DFT results

wz-GaN:Li,Ti with 4.17% Li and 8.33% Ti as percentages of all cation sites, stress-free, Ga42Ti4Li2N48 SQS supercell, one configuration by r2SCAN+rVV10 → crystal volume per cation-sublattice site 22.76 Å3, c/a ratio 1.622, average internal parameter u 0.3775
titanium-doped HfO2 in the polar Pca2_1 phase, Ti on 9.38% of cation sites, cell relaxed to zero stress, single Hf29Ti3O64 SQS, lowest-energy polarization inversion path found with no imposed uniformity, 32 f.u. by r2SCAN+rVV10 (remark: the saddle is unconfirmed) → cell volume per cation at the saddle point 34.65 Å3, calculated bandgap energy (at the transition state) 3.84 eV
wurtzite AlN with Mg on 25% of the cation sites and Ta on 12.5% of the cation sites, (0001) film at +1% biaxial strain, one quasi-random Al30Mg12Ta6N48 cell, uniform polarization reversal through the layered hexagonal structure by r2SCAN+rVV10 → cell volume per cation at the saddle point 20.19 Å3, c/a at the transition state 1.359, calculated bandgap energy (at the transition state) 0.95 eV
planar-constrained hexagonal h-AlN with 83.3% of the cations replaced by Ga, stress-free, Ga40Al8N48 SQS supercell, one configuration by r2SCAN+rVV10 → crystal volume per cation-sublattice site 21.74 Å3, c/a ratio 1.400
titanium-doped HfO2 in the polar Pca2_1 phase, Ti on 6.25% of cation sites, (111) thin film under -2% biaxial strain, one quasirandom Hf30Ti2O64 supercell by r2SCAN+rVV10 → crystal volume per cation-sublattice site 32.02 Å3, mean polar displacement of the anions from their fluorite sites 0.302 Å, mean in-plane stress (tensile positive) -9.1 GPa
tetragonal (P42/nmc) HfO2 with Er on 6.25% of the cation sites and compensating vacancies on 1.56% of the O sites, clamped to the polar phase's (111) plane at 0% biaxial strain, in its own lowest orientation, one quasi-random Hf30Er2O63 cell by r2SCAN+rVV10 (remark: the tetragonal cell is distorted, and is tetragonal only on average) → crystal volume per cation-sublattice site 33.28 Å3, mean in-plane stress (tensile positive) 0.5 GPa
indium-doped wurtzite GaN (50% of cation sites), cell relaxed to zero stress, single Ga24In24N48 SQS, lowest-energy polarization inversion path found with no imposed uniformity, 48 f.u. by r2SCAN+rVV10 → cell volume per cation at the saddle point 27.19 Å3, c/a at the transition state 1.641, calculated bandgap energy (at the transition state) 0.90 eV
vacancy-compensated Ba-doped Pca2₁ ZrO2, Ba on 3.12% of cation sites and vacancies on 1.56% of O sites, (001) film with εxx = εyy = -1% in the film plane, one Zr31BaO63 SQS supercell, homogeneous reversal, former spacer layers carrying the polarization afterwards and former polar layers acting as spacers by r2SCAN+rVV10 → cell volume per cation at the saddle point 33.87 Å3, calculated bandgap energy (at the transition state) 4.26 eV
Sc-substituted polar orthorhombic ZrO2 with Sc on 6.25% of cation sites, having compensating vacancies on 1.56% and uncompensated vacancies on 1.56% of its O sites, zero external stress, single Zr30Sc2O62 SQS cell, concerted ferroelectric switching via tetragonal geometry by r2SCAN+rVV10 → cell volume per cation at the saddle point 33.83 Å3, calculated bandgap energy (at the transition state) 1.54 eV
Y-substituted polar orthorhombic HfO2 with Y on 6.25% of cation sites, having compensating vacancies on 1.56% and uncompensated vacancies on 3.12% of its O sites, cell relaxed to zero stress, single Hf30Y2O61 SQS, lowest-energy polarization inversion path found with no imposed uniformity, 32 f.u. by r2SCAN+rVV10 (remark: an electronic state is unsure; the saddle is unconfirmed) → cell volume per cation at the saddle point 32.99 Å3, calculated bandgap energy (at the transition state) 1.07 eV
Sr-doped antipolar orthorhombic Pbca ZrO2 with 3.12% Sr on the cation sites and 1.56% charge-compensating O vacancies on the O sites, film constrained in plane to the (001) net of the polar phase, biaxially strained by +3%, own lowest-energy orientation, alloy modeled by one Zr31SrO63 SQS by r2SCAN+rVV10 → crystal volume per cation-sublattice site 34.94 Å3, mean in-plane stress (tensile positive) 9.3 GPa
P42/nmc tetragonal Hf0.5Zr0.5O2, Al on 12.5% of cation sites, compensating O vacancies on 3.12% of O sites, film constrained in plane to the (111) net of the polar phase, biaxially strained by -2%, own lowest-energy orientation, alloy modeled by one Hf14Zr14Al4O62 SQS by r2SCAN+rVV10 (remark: the tetragonal cell is distorted, and is tetragonal only on average) → crystal volume per cation-sublattice site 32.47 Å3, mean in-plane stress (tensile positive) -2.9 GPa